With r²SCAN, we obtain for tetragonal Cl2Zn (space group I-42d, #122) a static dielectric constant κ of 5.0. Calculations on RaAlO6I (space group P312) with r²SCAN yield a static dielectric constant κ of 8.8. Calculations on tetragonal BaF8PbRa2 (space group P4/mmm, #123) with GGA-PBEsol yield a static dielectric constant κ of 17.5. Calculations on tetragonal Al2GaN5Sc2 (space group I-4m2, #119) (on the lattice of In2GaAl2N5) with r²SCAN yield a static dielectric constant κ of 11.0. Calculations on Zn4SeTe3 (space group R3m) with GGA-PBEsol (remark: doubtful) yield a static dielectric constant κ of 11.6. With GGA-PBEsol, we obtain for hexagonal MgMoN2 (space group P6_3/mmc, #194) (-1% uniaxial strain along [0001]) a static dielectric constant κ of 15.4. Calculations on rhombohedral Au3SSe3Ta (space group R3m, #160) with LDA (remark: doubtful) yield a static dielectric constant κ of 9.4. With GGA-PBEsol, we obtain for hexagonal IrNaS2 (space group P6_3/mmc, #194) (remark: doubtful) a static dielectric constant κ of 14.4. Calculations on tetragonal Al4C2SSe (space group I-4, #82) with GGA-PBEsol yield a static dielectric constant κ of 11.3. With GGA-PBEsol, we obtain for monoclinic Ca4S5Sr2Te (space group C2, #5) a static dielectric constant κ of 13.0. Calculations on AlTaO4 (space group P2/c) with r²SCAN yield a static dielectric constant κ of 19.0. With r²SCAN, we obtain for Cs2LiIrCl6 (space group P-3m1) a static dielectric constant κ of 6.5. Calculations on tetragonal Au2Ba4O8Sr (space group I4/mmm, #139) with r²SCAN yield a static dielectric constant κ of 22.2. Calculations on tetragonal Ag2Li2S4Ti (space group I-42m, #121) with r2SCAN+D3(BJ) yield a static dielectric constant κ of 7.7. With r²SCAN, we obtain for tetragonal Al2InLi3S6 (space group I-4, #82) (on the lattice of Li3InAl2Se6) a static dielectric constant κ of 8.3. With r²SCAN, we obtain for ZnSnCl6 (space group R-3) a static dielectric constant κ of 15.7. Calculations on triclinic Al2Au2S3Se (space group P1, #1) with GGA-PBEsol (remark: doubtful) yield a static dielectric constant κ of 13.6. Calculations on orthorhombic AlKS2 (space group Ama2, #40) with SG4 yield a static dielectric constant κ of 10.7. With GGA-PBEsol, we obtain for Zn3CdO2S2 (space group C2) (remark: doubtful) a static dielectric constant κ of 11.2. Calculations on monoclinic BaO8P2Si (space group C2/m, #12) (at 3 GPa) with r²SCAN yield a static dielectric constant κ of 7.5. With GGA-PBEsol, we obtain for cubic H6IrKPb (space group F-43m, #216) a static dielectric constant κ of 26.1. Calculations on double perovskite La2NaO6Ta (+3% uniaxial strain along [100], other dimensions held) with r²SCAN yield a static dielectric constant κ of 32.3. Calculations on monoclinic KNaNb2O6 (space group Pm, #6) (-1.5% biaxial strain in the (001) plane) with GGA-PBEsol yield a static dielectric constant κ of 55.0. When unstrained K0.5Na0.5NbO3 (alloy, Amm2) is measured, the static permittivity is 420 (ceramic, at 1 kHz, hot-pressed). With GGA-PBEsol, we obtain for monoclinic AgAs2AuO4 (space group Pm, #6) a static dielectric constant κ of 34.3. Calculations on monoclinic Ir2P2STe (space group P2_1, #4) with r2SCAN+D3(BJ)-ATM yield a static dielectric constant κ of 18.4. With GGA-PBEsol, we obtain for rhombohedral NaNbSe3 (space group R-3, #148) (remark: doubtful) a static dielectric constant κ of 21.3. With r²SCAN, we obtain for wurtzite-derived BeN2Si (+1.6% biaxial strain in the (001) plane) a static dielectric constant κ of 8.7. Calculations on tetragonal MgN4Sc2Si (space group I-42m, #121) with r²SCAN yield a static dielectric constant κ of 10.9. Calculations on La2Se2HF (space group P-6m2) with GGA-PBEsol yield a static dielectric constant κ of 16.3. With r²SCAN, we obtain for zinc-blende AlP (space group F-43m, #216) (-1.5% biaxial strain in the (111) plane) a static dielectric constant κ of 9.4. In experiments on unstrained AlP (zincblende, F-43m), the static permittivity is 9.8. Calculations on monoclinic C3CdMg2N6 (space group C2/m, #12) with GGA-PBEsol yield a static dielectric constant κ of 9.7. Calculations on Mg4SSe2Te (space group P-4m2) with GGA-PBEsol yield a static dielectric constant κ of 7.5.